DFT results

| crystal | symmetry | functional | result |
|---|---|---|---|
| Ca3ScNi8 | R3m | r²SCAN | ω_p 3.11 eV; Fermi velocity v_F (rms) 2.40 ×10⁵ m/s; ρλ 13.5 ×10⁻¹⁶ Ω m²; minimum plasma frequency 3.10 eV; maximum Drude plasma frequency 3.12 eV; product of bulk resistivity and mean free path (ρ_0λ) along the optimal axis 13.2 ×10⁻¹⁶ Ω m² |
| W5Mn | Cmmm | r²SCAN | ω_p 5.17 eV; Fermi velocity v_F (rms) 5.44 ×10⁵ m/s; ρλ 11.5 ×10⁻¹⁶ Ω m²; minimum plasma frequency 4.70 eV; maximum Drude plasma frequency 5.42 eV; product of bulk resistivity and mean free path (ρ_0λ) along the optimal axis 10.2 ×10⁻¹⁶ Ω m² |
| Ag2TeSe | Cm | r2SCAN+rVV10 | ω_p 2.11 eV; Fermi velocity v_F (rms) 4.85 ×10⁵ m/s; ρλ 55.3 ×10⁻¹⁶ Ω m²; minimum plasma frequency 1.53 eV; maximum Drude plasma frequency 2.66 eV; product of bulk resistivity and mean free path (ρ_0λ) along the optimal axis 38.8 ×10⁻¹⁶ Ω m² |
| FeNiPd4 | Cmmm | r²SCAN | ω_p 5.70 eV; Fermi velocity v_F (rms) 5.31 ×10⁵ m/s; ρλ 10.3 ×10⁻¹⁶ Ω m²; minimum plasma frequency 5.27 eV; maximum Drude plasma frequency 6.07 eV; product of bulk resistivity and mean free path (ρ_0λ) along the optimal axis 8.67 ×10⁻¹⁶ Ω m² |
| Ba4BiOTe | Cmcm | r2SCAN+rVV10 | ω_p 1.98 eV; Fermi velocity v_F (rms) 2.82 ×10⁵ m/s; ρλ 37.5 ×10⁻¹⁶ Ω m²; minimum plasma frequency 1.30 eV; maximum Drude plasma frequency 2.35 eV; product of bulk resistivity and mean free path (ρ_0λ) along the optimal axis 28.3 ×10⁻¹⁶ Ω m² |
| ZrSeI | Pmmn | r2SCAN+rVV10 | ω_p 3.54 eV; Fermi velocity v_F (rms) 5.98 ×10⁵ m/s; ρλ 24.7 ×10⁻¹⁶ Ω m²; minimum plasma frequency 0.43 eV; maximum Drude plasma frequency 5.38 eV; product of bulk resistivity and mean free path (ρ_0λ) along the optimal axis 11.6 ×10⁻¹⁶ Ω m² |
| CeCr2IO8 | Cmmm | r²SCAN | ω_p 1.70 eV; Fermi velocity v_F (rms) 2.91 ×10⁵ m/s; ρλ 52.1 ×10⁻¹⁶ Ω m²; minimum plasma frequency 0.41 eV; maximum Drude plasma frequency 2.11 eV; product of bulk resistivity and mean free path (ρ_0λ) along the optimal axis 33.1 ×10⁻¹⁶ Ω m² |
| Sc4Co2Ni | R-3m | r²SCAN | ω_p 3.44 eV; Fermi velocity v_F (rms) 3.74 ×10⁵ m/s; ρλ 16.3 ×10⁻¹⁶ Ω m²; minimum plasma frequency 3.42 eV; maximum Drude plasma frequency 3.47 eV; product of bulk resistivity and mean free path (ρ_0λ) along the optimal axis 16.1 ×10⁻¹⁶ Ω m² |
| LaIrIn2Bi | P4/mmm | r2SCAN+rVV10 | ω_p 3.85 eV; Fermi velocity v_F (rms) 5.23 ×10⁵ m/s; ρλ 19.3 ×10⁻¹⁶ Ω m²; minimum plasma frequency 3.71 eV; maximum Drude plasma frequency 3.91 eV; product of bulk resistivity and mean free path (ρ_0λ) along the optimal axis 18.6 ×10⁻¹⁶ Ω m² |
| TiPtZn | P-3m1 | r²SCAN | ω_p 2.98 eV; Fermi velocity v_F (rms) 4.16 ×10⁵ m/s; ρλ 24.2 ×10⁻¹⁶ Ω m²; minimum plasma frequency 2.45 eV; maximum Drude plasma frequency 3.21 eV; product of bulk resistivity and mean free path (ρ_0λ) along the optimal axis 21.4 ×10⁻¹⁶ Ω m² |
| Co2ZnAl3 | P4/mmm | r²SCAN | ω_p 3.87 eV; Fermi velocity v_F (rms) 5.79 ×10⁵ m/s; ρλ 20.3 ×10⁻¹⁶ Ω m²; minimum plasma frequency 2.08 eV; maximum Drude plasma frequency 4.50 eV; product of bulk resistivity and mean free path (ρ_0λ) along the optimal axis 15.5 ×10⁻¹⁶ Ω m² |
| URhSn | P-62m | r²SCAN | ω_p 1.18 eV; Fermi velocity v_F (rms) 1.17 ×10⁵ m/s; ρλ 45.8 ×10⁻¹⁶ Ω m²; minimum plasma frequency 1.00 eV; maximum Drude plasma frequency 1.25 eV; product of bulk resistivity and mean free path (ρ_0λ) along the optimal axis 40.5 ×10⁻¹⁶ Ω m² |
| AgPd3Se6 | P2_1/m | r²SCAN | ω_p 1.54 eV; Fermi velocity v_F (rms) 2.89 ×10⁵ m/s; ρλ 62.1 ×10⁻¹⁶ Ω m²; minimum plasma frequency 0.50 eV; maximum Drude plasma frequency 2.35 eV; product of bulk resistivity and mean free path (ρ_0λ) along the optimal axis 28.0 ×10⁻¹⁶ Ω m² |
| ZrNbAl | I4/mmm | r²SCAN | ω_p 4.36 eV; Fermi velocity v_F (rms) 3.93 ×10⁵ m/s; ρλ 10.9 ×10⁻¹⁶ Ω m²; minimum plasma frequency 4.32 eV; maximum Drude plasma frequency 4.38 eV; product of bulk resistivity and mean free path (ρ_0λ) along the optimal axis 10.4 ×10⁻¹⁶ Ω m² |
| MgAl2 | I4_1/amd | r²SCAN | ω_p 8.71 eV; Fermi velocity v_F (rms) 11.6 ×10⁵ m/s; ρλ 7.87 ×10⁻¹⁶ Ω m²; minimum plasma frequency 8.25 eV; maximum Drude plasma frequency 8.94 eV; product of bulk resistivity and mean free path (ρ_0λ) along the optimal axis 7.50 ×10⁻¹⁶ Ω m² |
| Sr3Au4Zn2Al2 | P-3m1 | r²SCAN | ω_p 4.81 eV; Fermi velocity v_F (rms) 6.36 ×10⁵ m/s; ρλ 15.4 ×10⁻¹⁶ Ω m²; minimum plasma frequency 3.40 eV; maximum Drude plasma frequency 5.38 eV; product of bulk resistivity and mean free path (ρ_0λ) along the optimal axis 12.7 ×10⁻¹⁶ Ω m² |
| Ti5Nb5Ge6 | Amm2 | r²SCAN | ω_p 2.33 eV; Fermi velocity v_F (rms) 2.27 ×10⁵ m/s; ρλ 22.1 ×10⁻¹⁶ Ω m²; minimum plasma frequency 1.64 eV; maximum Drude plasma frequency 3.29 eV; product of bulk resistivity and mean free path (ρ_0λ) along the optimal axis 11.9 ×10⁻¹⁶ Ω m² |
| Ba5ScSe6 | C2/m | r2SCAN+rVV10 | ω_p 2.03 eV; Fermi velocity v_F (rms) 4.41 ×10⁵ m/s; ρλ 54.0 ×10⁻¹⁶ Ω m²; minimum plasma frequency 1.79 eV; maximum Drude plasma frequency 2.40 eV; product of bulk resistivity and mean free path (ρ_0λ) along the optimal axis 40.1 ×10⁻¹⁶ Ω m² |
| Ga3Ge | Pm-3m | r²SCAN | ω_p 11.62 eV; Fermi velocity v_F (rms) 15.2 ×10⁵ m/s; ρλ 5.87 ×10⁻¹⁶ Ω m² |
| Ag2GeTe3 | Imm2 | r2SCAN+rVV10 | ω_p 1.27 eV; Fermi velocity v_F (rms) 3.40 ×10⁵ m/s; ρλ 112 ×10⁻¹⁶ Ω m²; minimum plasma frequency 0.90 eV; maximum Drude plasma frequency 1.63 eV; product of bulk resistivity and mean free path (ρ_0λ) along the optimal axis 78.1 ×10⁻¹⁶ Ω m² |
| BaFePu2N4 | Cmcm | r²SCAN | ω_p 0.55 eV; Fermi velocity v_F (rms) 0.58 ×10⁵ m/s; ρλ 104 ×10⁻¹⁶ Ω m²; minimum plasma frequency 0.25 eV; maximum Drude plasma frequency 0.72 eV; product of bulk resistivity and mean free path (ρ_0λ) along the optimal axis 63.4 ×10⁻¹⁶ Ω m² |
| La5TaN6 | C2/m | r²SCAN | ω_p 3.54 eV; Fermi velocity v_F (rms) 5.65 ×10⁵ m/s; ρλ 22.9 ×10⁻¹⁶ Ω m²; minimum plasma frequency 3.30 eV; maximum Drude plasma frequency 3.87 eV; product of bulk resistivity and mean free path (ρ_0λ) along the optimal axis 19.9 ×10⁻¹⁶ Ω m² |
| Y5GaSi2 | I4/mcm | r²SCAN | ω_p 1.81 eV; Fermi velocity v_F (rms) 2.48 ×10⁵ m/s; ρλ 39.7 ×10⁻¹⁶ Ω m²; minimum plasma frequency 1.54 eV; maximum Drude plasma frequency 1.93 eV; product of bulk resistivity and mean free path (ρ_0λ) along the optimal axis 36.2 ×10⁻¹⁶ Ω m² |
| SrPd8P2 | C2/m | r²SCAN | ω_p 3.78 eV; Fermi velocity v_F (rms) 5.01 ×10⁵ m/s; ρλ 18.2 ×10⁻¹⁶ Ω m²; minimum plasma frequency 2.89 eV; maximum Drude plasma frequency 4.43 eV; product of bulk resistivity and mean free path (ρ_0λ) along the optimal axis 14.3 ×10⁻¹⁶ Ω m² |
| YbPd2Si2 | I4/mmm | r²SCAN | ω_p 4.33 eV; Fermi velocity v_F (rms) 3.41 ×10⁵ m/s; ρλ 11.8 ×10⁻¹⁶ Ω m²; minimum plasma frequency 4.16 eV; maximum Drude plasma frequency 4.66 eV; product of bulk resistivity and mean free path (ρ_0λ) along the optimal axis 10.4 ×10⁻¹⁶ Ω m² |
| Ca2CuGa2 | C2/m | r²SCAN | ω_p 3.06 eV; Fermi velocity v_F (rms) 4.02 ×10⁵ m/s; ρλ 22.9 ×10⁻¹⁶ Ω m²; minimum plasma frequency 2.16 eV; maximum Drude plasma frequency 3.96 eV; product of bulk resistivity and mean free path (ρ_0λ) along the optimal axis 14.4 ×10⁻¹⁶ Ω m² |
| Pd5AlGe | P4/mmm | r²SCAN | ω_p 5.32 eV; Fermi velocity v_F (rms) 8.03 ×10⁵ m/s; ρλ 14.6 ×10⁻¹⁶ Ω m²; minimum plasma frequency 5.03 eV; maximum Drude plasma frequency 5.86 eV; product of bulk resistivity and mean free path (ρ_0λ) along the optimal axis 12.2 ×10⁻¹⁶ Ω m² |
| Ca5Ni17Ge8 | Amm2 | r²SCAN | ω_p 2.44 eV; Fermi velocity v_F (rms) 2.48 ×10⁵ m/s; ρλ 22.5 ×10⁻¹⁶ Ω m²; minimum plasma frequency 1.50 eV; maximum Drude plasma frequency 3.23 eV; product of bulk resistivity and mean free path (ρ_0λ) along the optimal axis 12.9 ×10⁻¹⁶ Ω m² |
| Y3Zn2In4 | C2/m | r²SCAN | ω_p 4.00 eV; Fermi velocity v_F (rms) 5.57 ×10⁵ m/s; ρλ 18.3 ×10⁻¹⁶ Ω m²; minimum plasma frequency 3.65 eV; maximum Drude plasma frequency 4.41 eV; product of bulk resistivity and mean free path (ρ_0λ) along the optimal axis 15.3 ×10⁻¹⁶ Ω m² |
| Sr2PtZn3Sn4 | P-4m2 | r²SCAN | ω_p 4.83 eV; Fermi velocity v_F (rms) 7.80 ×10⁵ m/s; ρλ 18.0 ×10⁻¹⁶ Ω m²; minimum plasma frequency 3.17 eV; maximum Drude plasma frequency 5.48 eV; product of bulk resistivity and mean free path (ρ_0λ) along the optimal axis 14.2 ×10⁻¹⁶ Ω m² |
| Mg2CoNiGe2 | Ibam | r²SCAN | ω_p 3.57 eV; Fermi velocity v_F (rms) 4.27 ×10⁵ m/s; ρλ 17.5 ×10⁻¹⁶ Ω m²; minimum plasma frequency 3.50 eV; maximum Drude plasma frequency 3.64 eV; product of bulk resistivity and mean free path (ρ_0λ) along the optimal axis 16.9 ×10⁻¹⁶ Ω m² |
| HfCoZn2 | Pmmn | r²SCAN | ω_p 2.93 eV; Fermi velocity v_F (rms) 3.29 ×10⁵ m/s; ρλ 21.3 ×10⁻¹⁶ Ω m²; minimum plasma frequency 1.81 eV; maximum Drude plasma frequency 3.49 eV; product of bulk resistivity and mean free path (ρ_0λ) along the optimal axis 15.5 ×10⁻¹⁶ Ω m² |